Calculated properties

With DFT-r2SCAN, we obtain for a Ga atom (bonded to 4 O; 3.98 Å from the defect) at an O vacancy (charge +2; the missing O was bonded to 1 In, 1 Ga and 2 Zn; nearest metals In at 2.2 Å, Ga at 2.4 Å, Zn at 2.4 Å, Zn at 2.5 Å and In at 3.6 Å) in amorphous InGaZnO4 (cooled at 270 K/ps) (remark: such values missed their lab check; a learned potential made the glass) a ⁷¹Ga C_Q of 4.8 MHz and an electric-field-gradient (EFG) asymmetry η of 0.89.
Calculations on a Ga atom (bonded to 4 O; to 5 O without the defect; 2.22 Å from the defect) at an O vacancy (charge +2; the missing O was bonded to 2 In and 1 Ga; nearest metals Ga at 2.2 Å, In at 2.5 Å, In at 2.6 Å, Ga at 3.1 Å and In at 3.4 Å) in amorphous 1:4:1 indium-gallium-zinc oxide with LAK on r2SCAN geometries (remark: such values missed their lab check; a learned potential made the glass) yield a ⁷¹Ga C_Q of -7.5 MHz.
With HSE06 on r2SCAN geometries, we obtain for a Ga atom (bonded to 4 O at 1.81 to 1.91 Å) in amorphous oxide of In and Ga in the atomic ratio 3:1 (pristine, quenched model 1) (remark: such values missed their lab check; a learned potential made the glass) a ⁷¹Ga C_Q of -14.9 MHz.
With DFT-r2SCAN, we obtain for a Ga atom (bonded to 4 O at 1.84 to 1.90 Å) in amorphous oxide of Ga and Zn in the atomic ratio 1:1 (pristine, quenched model 1) (remark: such values missed their lab check; a learned potential made the glass) a ⁷¹Ga C_Q of 7.3 MHz and an electric-field-gradient (EFG) asymmetry η of 0.68.
Calculations on a Ga atom (bonded to 4 O at 1.81 to 1.86 Å) in amorphous In-Ga oxide (In:Ga = 1:2) (defect-free, quenched sample 2) with LAK on r2SCAN geometries (remark: such values missed their lab check; a learned potential made the glass) yield a ⁷¹Ga C_Q of 11.5 MHz.
Calculations on a Ga atom (with a share of the trapped electrons; neighbours O at 1.88, 1.90 and 1.91 Å; nearest metal Ga at 2.44 Å; 1.65 Å from the defect) at an O vacancy (charge 0; the missing O was bonded to 3 Ga; nearest metals Ga at 1.5 Å, Ga at 1.6 Å, Ga at 2.2 Å, Ga at 3.4 Å and Ga at 3.7 Å) in amorphous oxide of Ga and Zn in the atomic ratio 5:1 with HSE06 on r2SCAN geometries (remark: such values missed their lab check; a learned potential made the glass) yield a ⁷¹Ga C_Q of -33.9 MHz and an electric-field-gradient (EFG) asymmetry η of 0.25.
Calculations on a Ga atom (bonded to 4 O at 1.84 to 1.90 Å) (the lower in coupling of 2 such) in amorphous 4:2:3 indium-gallium-zinc oxide (pristine, quenched model 1) with HSE06 on r2SCAN geometries (remark: such values missed their lab check; a learned potential made the glass) yield a ⁷¹Ga C_Q of -14.8 MHz.
Calculations on a Ga atom (bonded to 4 O at 1.80 to 2.00 Å) in amorphous oxide of Ga and Zn in the atomic ratio 2:1 (pristine, quenched model 2) with LAK on r2SCAN geometries (remark: such values missed their lab check; a learned potential made the glass) yield a ⁷¹Ga C_Q of 23.7 MHz.
Calculations on a Ga atom (bonded to 4 O; to 5 O without the defect; 2.18 Å from the defect) at an O vacancy holding one H (charge +1; as H on metal; the missing O was bonded to 3 In and 1 Ga; nearest metals In at 2.1 Å, Ga at 2.2 Å, In at 2.3 Å, In at 2.7 Å and Zn at 3.0 Å) in amorphous 4:1:1 indium-gallium-zinc oxide with DFT-r2SCAN (remark: such values missed their lab check; a learned potential made the glass) yield a ⁷¹Ga C_Q of 33.4 MHz and an electric-field-gradient (EFG) asymmetry η of 0.06.
With HSE06 on r2SCAN geometries, we obtain for a Ga atom (bonded to 4 O; 3.43 Å from the defect) at an O vacancy (charge +2; the missing O was bonded to 2 In, 1 Ga and 1 Zn; nearest metals In at 2.2 Å, Ga at 2.3 Å, In at 2.3 Å, Zn at 2.9 Å and Zn at 3.4 Å) in amorphous 2:1:3 indium-gallium-zinc oxide (remark: such values missed their lab check; a learned potential made the glass; includes a lasting rearrangement of the glass; the sign means little, as η is near 1) a ⁷¹Ga C_Q of -18.4 MHz.
Calculations on a Ga atom (bonded to 5 O; to 4 O without the defect; 3.90 Å from the defect) at an O vacancy (charge 0; the missing O was bonded to 2 In and 1 Ga; nearest metals Ga at 1.6 Å, In at 1.7 Å, In at 2.2 Å, Zn at 3.8 Å and In at 3.9 Å) in amorphous In-Ga-Zn oxide (In:Ga:Zn = 2:1:1) with DFT-r2SCAN (remark: such values missed their lab check; a learned potential made the glass) yield a ⁷¹Ga C_Q of 25.9 MHz and an electric-field-gradient (EFG) asymmetry η of 0.74.
With LAK on r2SCAN geometries, we obtain for a Ga atom (bonded to 5 O; 2.50 Å from the defect) at interstitial H (charge +1; as a hydroxyl; nearest metals Ga at 2.3 Å, Ga at 2.5 Å, Ga at 2.6 Å, In at 2.7 Å and In at 3.5 Å) in amorphous 2:2:1 indium-gallium-zinc oxide (remark: such values missed their lab check; a learned potential made the glass; includes a lasting rearrangement of the glass) a ⁷¹Ga C_Q of -21.9 MHz.
Calculations on a Ga atom (bonded to 4 O; 3.93 Å from the defect) at an O vacancy holding two H (charge 0; as two H on metals; the missing O was bonded to 2 Ga and 1 Zn; nearest metals Ga at 1.8 Å, Zn at 2.0 Å, Zn at 2.5 Å, Zn at 2.6 Å and Zn at 3.5 Å) in amorphous oxide of Ga and Zn in the atomic ratio 1:2 with LAK on r2SCAN geometries (remark: such values missed their lab check; a learned potential made the glass; includes a lasting rearrangement of the glass) yield a ⁷¹Ga C_Q of 14.5 MHz.
Calculations on a Ga atom (bonded to 6 O; 3.71 Å from the defect) at an O vacancy (charge 0; the missing O was bonded to 1 In, 1 Ga and 2 Zn; nearest metals Zn at 1.6 Å, Zn at 1.7 Å, In at 2.1 Å, Ga at 2.9 Å and Ga at 3.7 Å) in amorphous 1:1:2 indium-gallium-zinc oxide with LAK on r2SCAN geometries (remark: such values missed their lab check; a learned potential made the glass; includes a lasting rearrangement of the glass; the sign means little, as η is near 1) yield a ⁷¹Ga C_Q of -14.0 MHz.
Calculations on a Ga atom (bonded to 4 O; 3.20 Å from the defect) at interstitial H (charge -1; as H on metal; nearest metals Zn at 1.7 Å, In at 1.8 Å, Zn at 2.6 Å, Ga at 3.2 Å and Zn at 3.2 Å) in amorphous In-Ga-Zn oxide (In:Ga:Zn = 1:1:4) with HSE06 on r2SCAN geometries (remark: such values missed their lab check; a learned potential made the glass; usually not the lowest form at this charge) yield a ⁷¹Ga C_Q of -12.3 MHz.
With DFT-r2SCAN, we obtain for a Ga atom (bonded to 4 O and 1 H; to 4 O without the defect; 1.85 Å from the defect) at interstitial H (charge -1; as H on metal; nearest metals Ga at 1.6 Å, Ga at 1.9 Å, Ga at 2.8 Å, Ga at 2.9 Å and Ga at 2.9 Å) in amorphous Ga2O3 (remark: such values missed their lab check; a learned potential made the glass; usually not the lowest form at this charge; the sign means little, as η is near 1) a ⁷¹Ga C_Q of 10.0 MHz and an electric-field-gradient (EFG) asymmetry η of 0.97.
Calculations on a Ga atom (bonded to 4 O; 2.96 Å from the defect) at interstitial H (charge -1; as a hydroxyl; nearest metals Ga at 2.5 Å, Ga at 2.6 Å, Ga at 2.9 Å, Ga at 3.0 Å and Zn at 3.2 Å) in amorphous In-Ga-Zn oxide (In:Ga:Zn = 1:2:1) with HSE06 on r2SCAN geometries (remark: such values missed their lab check; a learned potential made the glass; metals trap two of the electrons, and in HSE06 such forms are almost never as stable as charge +1) yield a ⁷¹Ga C_Q of 18.9 MHz.
Calculations on a Ga atom (bonded to 4 O at 1.81 to 1.86 Å) in amorphous oxide of In and Ga in the atomic ratio 2:1 (pristine, quenched model 2) with r2SCAN with semicore states (remark: such values missed their lab check; a learned potential made the glass) yield a ⁷¹Ga C_Q of 13.6 MHz.
Calculations on a Ga atom (bonded to 4 O; 2.63 Å from the defect) at an O vacancy holding two H (charge +2; as one H on metal and a hydroxyl; the missing O was bonded to 3 Ga; nearest metals Ga at 2.0 Å, Ga at 2.2 Å, Ga at 2.6 Å, Ga at 3.2 Å and Ga at 3.4 Å) in amorphous oxide of In and Ga in the atomic ratio 1:5 with HSE06 on r2SCAN geometries (remark: such values missed their lab check; a learned potential made the glass) yield a ⁷¹Ga C_Q of 14.9 MHz.
With HSE06 on r2SCAN geometries, we obtain for a Ga atom (bonded to 4 O; to 5 O without the defect; 2.46 Å from the defect) at an O vacancy holding two H (charge +2; as one H on metal and a hydroxyl; the missing O was bonded to 1 In and 2 Ga; nearest metals Ga at 2.0 Å, In at 2.0 Å, Ga at 2.5 Å, Zn at 3.5 Å and Ga at 3.5 Å) in amorphous 2:3:1 indium-gallium-zinc oxide (remark: such values missed their lab check; a learned potential made the glass) a ⁷¹Ga C_Q of 12.6 MHz.
With DFT-r2SCAN, we obtain for a Ga atom (with a share of the trapped electrons; neighbours O at 1.86, 1.88 and 1.97 Å; nearest metal In at 2.59 Å; 2.98 Å from the defect) at an O vacancy holding one H (charge -1; as H on metal; the missing O was bonded to 2 In and 1 Ga; nearest metals In at 2.0 Å, In at 2.3 Å, Ga at 2.4 Å, Ga at 3.0 Å and Zn at 3.5 Å) in amorphous 3:1:2 indium-gallium-zinc oxide (remark: such values missed their lab check; a learned potential made the glass; metals trap two of the electrons, and in HSE06 such forms are almost never as stable as charge +1; the sign means little, as η is near 1) a ⁷¹Ga C_Q of 16.5 MHz and an electric-field-gradient (EFG) asymmetry η of 0.98.
With HSE06 on r2SCAN geometries, we obtain for a Ga atom (bonded to 4 O; 3.26 Å from the defect) at interstitial H (charge +1; as a hydroxyl; nearest metals Ga at 2.5 Å, In at 2.6 Å, Zn at 2.7 Å, Ga at 2.9 Å and Ga at 3.3 Å) in amorphous 1:3:2 indium-gallium-zinc oxide (remark: such values missed their lab check; a learned potential made the glass) a ⁷¹Ga C_Q of 15.7 MHz.
With LAK on r2SCAN geometries, we obtain for a Ga atom (bonded to 4 O; 2.69 Å from the defect) at interstitial H (charge -1; as a hydroxyl; nearest metals Zn at 2.5 Å, In at 2.7 Å, Ga at 2.7 Å, Ga at 2.9 Å and Ga at 3.0 Å) in amorphous 2:1:2 indium-gallium-zinc oxide (remark: such values missed their lab check; a learned potential made the glass; it may ionize in a larger cell; metals trap two of the electrons, and in HSE06 such forms are almost never as stable as charge +1; includes a lasting rearrangement of the glass) a ⁷¹Ga C_Q of -17.1 MHz.
Calculations on a Ga atom (bonded to 4 O; 3.18 Å from the defect) at an O vacancy holding two H (charge +2; as one H on metal and a hydroxyl; the missing O was bonded to 4 Zn; nearest metals Zn at 2.1 Å, Zn at 2.2 Å, Zn at 2.3 Å, Zn at 2.8 Å and Zn at 3.7 Å) in amorphous oxide of Ga and Zn in the atomic ratio 1:5 with LAK on r2SCAN geometries (remark: such values missed their lab check; a learned potential made the glass) yield a ⁷¹Ga C_Q of 8.7 MHz.